Simulation summary

| Crystal | Space group | System | Functional | Remark | Electron effective mass m* [m0] |
|---|---|---|---|---|---|
| Cu4Sc2Y2O4TeSe3 | I4mm, tetragonal | - | r2SCAN | - | 1.79 |
| Al5Sb3Se3 | Pmm2, orthorhombic | - | PBEsol | - | 0.20 |
| Pb4MgS2Se3 | R3m, rhombohedral | - | vdW-DF2 | - | 0.26 |
| WO2Cl2 | Cc, monoclinic | - | r2SCAN | - | 0.76 |
| GaAlTe5 | I-4, tetragonal | - | LDA | - | 0.19 |
| MoWSSe3 | P21/m, monoclinic | sheet, 4 ML | r2SCAN+D3(BJ) | - | 1.19 |
| MoWSTeSe2 | Cm, monoclinic | - | rev-vdW-DF2 | - | 0.60 |
| MgBaGe | P213, cubic | - | vdW-DF-C09 | - | 0.21 |
| B5P2AsSb2 | Imm2, orthorhombic | - | r2SCAN | - | 0.38 |
| CsKCd2P2 | P-3m1 | - | TPSS | - | 0.05 |
| HgCd5S3Se3 | Cm, monoclinic | - | r2SCAN | - | 0.10 |
| AlGa2As3 | C2, monoclinic | - | PBEsol+D3 | - | 0.05 |
| FeLaSr2O6 | Fm-3m, cubic | - | r2SCAN | not the ground state | 1.15 |
| Ca3SrSe4 | Imma, orthorhombic | - | PBEsol | - | 0.37 |
| Al2In2BAs4P | Cm, monoclinic | - | r2SCAN | - | 0.38 |
| Pt2Sn3S10 | C2/m, monoclinic | sheet, 1-layer-thick film | r2SCAN+D3(BJ) | doubtful: the result may have an error that comes from the set-up or the analysis | 0.83 |